Calculated properties

| crystal | case | theory | remark | result |
|---|---|---|---|---|
| α-cristobalite SiO2(101) with 4.9 single silanols per nm² | C atom (in C10H25HfN2O; bonded to 2 H, N and C; one of 2 alike) of the adsorbed product of the step O-Hf(NEtMe)3* + tBuOH → O-Hf(NEtMe)2(OtBu)* + HNEtMe (earlier: Hf(NEtMe)4 binds at O-H and loses NEtMe as HNEtMe), coverage 0.61 per nm² | HSE06 ΔSCF on r2SCAN+rVV10 geometries | not checked against measurements; the product may have lower forms | ΔBE(C 1s) vs. gas-phase TEMAHf (reference C bonded to 2 H, N and C) -0.26 eV |
| bare Cu(111) surface | ordered monolayer of the phosphonic acid C11H25O3P (R-PO(OH)2 → RPO3H* + ½ H2, R = undecyl), 5.21 molecules per nm², 2 per cell | rev-vdW-DF2 | not checked against measurements | ΔE_rxn per molecule (vs uncoated surface + gas, negative if favourable) -2.15 eV; reaction energy per unit area relative to the uncoated surface and gas-phase molecules (negative = favorable) -11.2 eV/nm²; bare-surface work function Φ0 5.07 eV |